{"formula": "untwisted double-layer MoSe2 with staggered AbA BcB stacking order", "case": "stacking order: bottom → top, anions: uppercase, doping: symmetric dual gate, carrier temperature: 300 K, geometry: fixed", "xc": "rev-vdW-DF2 with spin-orbit coupling", "remark": "not checked against measurements; rough if the carriers fill a light pocket", "height of the Fermi level above the top of the valence band at 3×10¹³ holes per square centimeter [meV]": -43, "height of the Fermi level above the top of the valence band at 1×10¹³ holes per square centimeter [meV]": 5, "height of the Fermi level above the top of the valence band at 0.3×10¹³ holes per square centimeter [meV]": 42, "EF − EC at n = 0.3×10¹³ cm⁻² [meV]": -62, "EF − EC at n = 1×10¹³ cm⁻² [meV]": -29, "EF − EC at n = 3×10¹³ cm⁻² [meV]": 6}
{"formula": "SeWS/SWSe bilayer of Janus WSSe in the AbA BcB configuration", "case": "stacking order: bottom → top, anions: uppercase, doping: symmetric dual gate, carrier temperature: 300 K, geometry: fixed", "xc": "LDA", "remark": "not checked against measurements; rough if the carriers fill a light pocket", "height of the Fermi level above the top of the valence band at 3×10¹³ holes per square centimeter [meV]": -99, "height of the Fermi level above the top of the valence band at 1×10¹³ holes per square centimeter [meV]": -23, "height of the Fermi level above the top of the valence band at 0.3×10¹³ holes per square centimeter [meV]": 20, "EF − EC at n = 0.3×10¹³ cm⁻² [meV]": -74, "EF − EC at n = 1×10¹³ cm⁻² [meV]": -41, "EF − EC at n = 3×10¹³ cm⁻² [meV]": -6}
{"formula": "4-layer stack of H-MoTe2 in AbA BcB CaC AbA stacking", "case": "stacking order: bottom → top, anions: uppercase, doping: symmetric dual gate, carrier temperature: 300 K, geometry: fixed", "xc": "rev-vdW-DF2 with spin-orbit coupling", "remark": "not checked against measurements; rough if the carriers fill a light pocket", "height of the Fermi level above the top of the valence band at 3×10¹³ holes per square centimeter [meV]": -33, "height of the Fermi level above the top of the valence band at 1×10¹³ holes per square centimeter [meV]": 1, "height of the Fermi level above the top of the valence band at 0.3×10¹³ holes per square centimeter [meV]": 32, "EF − EC at n = 0.3×10¹³ cm⁻² [meV]": -64, "EF − EC at n = 1×10¹³ cm⁻² [meV]": -30, "EF − EC at n = 3×10¹³ cm⁻² [meV]": 4}
{"formula": "untwisted double-layer MoS2 with staggered AbA BcB stacking order", "case": "stacking order: bottom → top, anions: uppercase, doping: symmetric dual gate, carrier temperature: 300 K, geometry: fixed", "xc": "r2SCAN+rVV10", "remark": "not checked against measurements; rough if the carriers fill a light pocket", "height of the Fermi level above the top of the valence band at 3×10¹³ holes per square centimeter [meV]": -67, "height of the Fermi level above the top of the valence band at 1×10¹³ holes per square centimeter [meV]": -8, "height of the Fermi level above the top of the valence band at 0.3×10¹³ holes per square centimeter [meV]": 32, "EF − EC at n = 0.3×10¹³ cm⁻² [meV]": -35, "EF − EC at n = 1×10¹³ cm⁻² [meV]": -2, "EF − EC at n = 3×10¹³ cm⁻² [meV]": 34}
{"formula": "a parallel bilayer of InSe in AbbA BccB stacking", "case": "sites lettered from the bottom, anions in capitals, doped by two symmetric gates, carriers at 300 K, atoms held fixed", "xc": "r2SCAN+rVV10", "remark": "not checked against measurements; rough if the carriers fill a light pocket", "height of the Fermi level above the top of the valence band at 3×10¹³ holes per square centimeter [meV]": 22, "height of the Fermi level above the top of the valence band at 1×10¹³ holes per square centimeter [meV]": 56, "height of the Fermi level above the top of the valence band at 0.3×10¹³ holes per square centimeter [meV]": 89, "EF − EC at n = 0.3×10¹³ cm⁻² [meV]": 47, "EF − EC at n = 1×10¹³ cm⁻² [meV]": 121, "EF − EC at n = 3×10¹³ cm⁻² [meV]": 351}
{"formula": "SeMoS/SMoSe bilayer of Janus MoSSe in the AbA BcB configuration", "case": "stacking order: bottom → top, anions: uppercase, doping: symmetric dual gate, carrier temperature: 300 K, geometry: fixed", "xc": "LDA", "remark": "not checked against measurements; rough if the carriers fill a light pocket", "height of the Fermi level above the top of the valence band at 3×10¹³ holes per square centimeter [meV]": -93, "height of the Fermi level above the top of the valence band at 1×10¹³ holes per square centimeter [meV]": -21, "height of the Fermi level above the top of the valence band at 0.3×10¹³ holes per square centimeter [meV]": 22, "EF − EC at n = 0.3×10¹³ cm⁻² [meV]": -73, "EF − EC at n = 1×10¹³ cm⁻² [meV]": -40, "EF − EC at n = 3×10¹³ cm⁻² [meV]": -6}
{"formula": "AbbA BccB-stacked parallel GaS bilayer", "case": "stacking order: bottom → top, anions: uppercase, doping: symmetric dual gate, carrier temperature: 300 K, geometry: fixed", "xc": "rev-vdW-DF2", "remark": "not checked against measurements; rough if the carriers fill a light pocket", "height of the Fermi level above the top of the valence band at 3×10¹³ holes per square centimeter [meV]": 31, "height of the Fermi level above the top of the valence band at 1×10¹³ holes per square centimeter [meV]": 64, "height of the Fermi level above the top of the valence band at 0.3×10¹³ holes per square centimeter [meV]": 96, "EF − EC at n = 0.3×10¹³ cm⁻² [meV]": -33, "EF − EC at n = 1×10¹³ cm⁻² [meV]": 7, "EF − EC at n = 3×10¹³ cm⁻² [meV]": 60}
{"formula": "a 3-layer stack of BN in Ab Ca Ab stacking", "case": "sites lettered from the bottom, anions in capitals, doped by two symmetric gates, carriers at 300 K, atoms held fixed", "xc": "r2SCAN+rVV10", "remark": "not checked against measurements; rough if the carriers fill a light pocket", "height of the Fermi level above the top of the valence band at 3×10¹³ holes per square centimeter [meV]": 10, "height of the Fermi level above the top of the valence band at 1×10¹³ holes per square centimeter [meV]": 48, "height of the Fermi level above the top of the valence band at 0.3×10¹³ holes per square centimeter [meV]": 79}
{"formula": "a parallel bilayer of WS2 in AbA BcB stacking", "case": "sites lettered from the bottom, anions in capitals, doped by two symmetric gates, carriers at 300 K, atoms held fixed", "xc": "rev-vdW-DF2 with spin-orbit coupling", "remark": "not checked against measurements; rough if the carriers fill a light pocket", "height of the Fermi level above the top of the valence band at 3×10¹³ holes per square centimeter [meV]": -73, "height of the Fermi level above the top of the valence band at 1×10¹³ holes per square centimeter [meV]": -11, "height of the Fermi level above the top of the valence band at 0.3×10¹³ holes per square centimeter [meV]": 29, "EF − EC at n = 0.3×10¹³ cm⁻² [meV]": -56, "EF − EC at n = 1×10¹³ cm⁻² [meV]": -20, "EF − EC at n = 3×10¹³ cm⁻² [meV]": 24}